MVS run on NaCdAs (space group No. 62), (001) surface, 8.0 Å film finished: electron affinity (EA) = 2.35 eV
r2SCAN+D3(BJ)-ATM run on SrSnS2 (space group No. 11), (100) surface, 4.2 Å film finished: electron affinity (EA) = 2.23 eV
r2SCAN+D4+SOC run on Sr2SbBr (space group No. 141), (101) surface, 11.6 Å film finished: electron affinity (EA) = 1.47 eV
HSE06 run on InMnF3 (space group No. 12), (100) surface, 16.2 Å film (remark: not the ground state) finished: electron affinity (EA) = 2.58 eV
HSE06 run on ordered Mg0.2Zn0.8S0.8Se0.2 (space group No. 44), (100) surface, 5.8 Å film finished: electron affinity (EA) = 3.15 eV
SOGGA run on Sr2ScO3F (space group No. 129), (100) surface, 8.0 Å film finished: electron affinity (EA) = 1.28 eV
PBEsol run on ZrSn2S2Se4, nanosheet (remark: doubtful) finished: electron affinity (EA) = 5.62 eV
r²SCAN run on Ba3SiI2 (space group No. 70), (010) surface, 6.9 Å film finished: electron affinity (EA) = 1.90 eV